{"compound": "fluorine-covered MgO(111) starting from 13.1 bridge-bonded F per nm², after 1.1 substitutions per nm² of one O by 2 F", "system": "reaction O(surface) + F2(g) → 2 F(surface) + 1/2 O2(g), surface area of 0.92 nm² per cell", "method": "r2SCAN+rVV10", "remark": "not checked against measurements; a rebuilt layer, which a real surface needn't reach", "mean energy change of the reaction on going from zero to this coverage [eV]": -3.25}
{"compound": "initially bare bixbyite In2O3(111), after replacing 0.6 O per nm² by 2 Cl each", "system": "reaction O(surface) + 2 HCl(g) → 2 Cl(surface) + H2O(g), 1.78 nm² cell", "method": "(RPA+rSE)@PBEsol//r2SCAN+rVV10", "remark": "not checked against measurements", "mean energy change of the reaction on going from zero to this coverage [eV]": -2.83}
{"compound": "Cl adsorbed on clean cubic TaN(100), coverage 2.6 nm⁻²", "system": "reaction Cl(g) → Cl(surface), surface area of 0.77 nm² per cell", "method": "rev-vdW-DF2//r2SCAN+rVV10", "remark": "not checked against measurements; the starting surface has a lower form", "mean energy change of the reaction on going from zero to this coverage [eV]": -4.18}
{"compound": "restructured amorphous Al2O3 bearing OH groups, of which 0.9 per nm² have been replaced with fluorine", "system": "reaction OH(surface) + HF(g) → F(surface) + H2O(g), surface area of 1.11 nm² per cell", "method": "rev-vdW-DF2//r2SCAN+rVV10", "remark": "not checked against measurements; one patch of a glass that a learned potential made", "mean energy change of the reaction on going from zero to this coverage [eV]": -0.55}
{"compound": "restructured clean β-Si3N4(0001) after N-to-Cl exchange of 2.0 N nm⁻² at 3 Cl per N removed", "system": "reaction N(surface) + 3 HCl(g) → 3 Cl(surface) + NH3(g), surface area of 1.50 nm² per cell", "method": "RPA@PBEsol//r2SCAN+rVV10", "remark": "not checked against measurements; a rebuilt layer, which a real surface needn't reach; its edge-sharing tetrahedra may be unusually reactive", "mean energy change of the reaction on going from zero to this coverage [eV]": -7.27}
{"compound": "bare Ni(111) following sulfur adsorption, 1.6 × 10¹⁴ cm⁻² S added", "system": "reaction 1/2 S2(g) → S(surface), surface area of 0.62 nm² per cell", "method": "RPBE//r2SCAN+rVV10", "remark": "r2SCAN+rVV10 missed its lab check; its electronic state is in doubt", "mean energy change of the reaction on going from zero to this coverage [eV]": -2.21}
{"compound": "bare W(110) following oxygen adsorption, 10.6 × 10¹⁴ cm⁻² O added", "system": "reaction 1/2 O2(g) → O(surface), surface area of 0.85 nm² per cell", "method": "RPBE//r2SCAN+rVV10", "remark": "r2SCAN+rVV10 missed its lab check", "mean energy change of the reaction on going from zero to this coverage [eV]": -3.69, "avg. reaction energy, initial coverage 7.1 nm⁻², final coverage as stated [eV]": -3.42}
{"compound": "originally adsorbate-free amorphous InGaZnO4 following oxygen-to-fluorine exchange (3.4 O removed per nm², 2 F added per O removed)", "system": "reaction O(surface) + 2 HF(g) → 2 F(surface) + H2O(g), surface area of 1.16 nm² per cell", "method": "RPBE//r2SCAN+rVV10", "remark": "not checked against measurements; a rebuilt layer, which a real surface needn't reach; one patch of a glass that a learned potential made", "mean energy change of the reaction on going from zero to this coverage [eV]": -1.40, "avg. reaction energy, initial coverage 1.7 nm⁻², final coverage as stated [eV]": -1.38}
{"compound": "initially bare Al(110), after adsorbing 2.2 F per nm²", "system": "reaction HF(g) → F(surface) + 1/2 H2(g), 0.90 nm² cell", "method": "RPBE//r2SCAN+rVV10", "remark": "r2SCAN+rVV10 missed its lab check", "mean energy change of the reaction on going from zero to this coverage [eV]": -1.43}
{"compound": "Si0.5Ge0.5(100), with OH on each dimer's Si and H on its Ge, on alternate sides of the row, after replacing 1.6 OH per nm² by Cl", "system": "reaction OH(surface) + 1/2 Cl2(g) → Cl(surface) + 1/2 O2(g) + 1/2 H2(g), surface area of 1.23 nm² per cell", "method": "HSE06//r2SCAN+rVV10", "remark": "r2SCAN+rVV10 missed its lab check on metals; one random arrangement of the alloy", "mean energy change of the reaction on going from zero to this coverage [eV]": 1.40}
{"compound": "initially bare anatase TiO2(101), after replacing 2.6 O per nm² by S", "system": "reaction O(surface) + 1/2 S2(g) → S(surface) + 1/2 O2(g), 1.16 nm² cell", "method": "HSE06//r2SCAN+rVV10", "remark": "not checked against measurements", "mean energy change of the reaction on going from zero to this coverage [eV]": 1.89}
{"compound": "Ir(111), with a quarter layer of O in fcc hollows (2×2), after adsorbing 11.8 Cl per nm²", "system": "reaction Cl(g) → Cl(surface), 1.02 nm² cell", "method": "RPBE//r2SCAN+rVV10", "remark": "r2SCAN+rVV10 missed its lab check; a rebuilt layer, which a real surface needn't reach; r2SCAN+rVV10's magnetism here may be an artefact", "mean energy change of the reaction on going from zero to this coverage [eV]": -1.81}
{"compound": "InP(110) surface carrying 10.9 adsorbed chlorine atoms per nm², with no adsorbates beforehand", "system": "reaction HCl(g) → Cl(surface) + 1/2 H2(g), surface area of 1.47 nm² per cell", "method": "RPBE//r2SCAN+rVV10", "remark": "r2SCAN+rVV10 missed its lab check on metals; a rebuilt layer, which a real surface needn't reach", "mean energy change of the reaction on going from zero to this coverage [eV]": -0.38}
{"compound": "initially pristine wurtzite-phase ZnO (10-10) after 1 O → 2 F exchange at 3.0 O per nm²", "system": "reaction O(surface) + 2 HF(g) → 2 F(surface) + H2O(g), surface area of 1.34 nm² per cell", "method": "r2SCAN+rVV10", "remark": "not checked against measurements", "mean energy change of the reaction on going from zero to this coverage [eV]": -1.71, "avg. reaction energy, initial coverage 1.5 nm⁻², final coverage as stated [eV]": -1.66}
{"compound": "RuAl(110) surface carrying 1.0 adsorbed sulfur atoms per nm², with no adsorbates beforehand", "system": "reaction H2S(g) → S(surface) + H2(g), surface area of 1.00 nm² per cell", "method": "RPBE//r2SCAN+rVV10", "remark": "r2SCAN+rVV10 missed its lab check; r2SCAN+rVV10's magnetism here may be an artefact", "mean energy change of the reaction on going from zero to this coverage [eV]": -1.63}
{"compound": "α-cristobalite SiO2(101) featuring 4.9 non-geminal silanols per nm², after F-for-OH exchange of 3.7 per nm²", "system": "reaction OH(surface) + HF(g) → F(surface) + H2O(g), surface area of 1.63 nm² per cell", "method": "r2SCAN+rVV10", "remark": "not checked against measurements", "mean energy change of the reaction on going from zero to this coverage [eV]": -0.34, "avg. reaction energy, initial coverage 2.5 nm⁻², final coverage as stated [eV]": -0.34}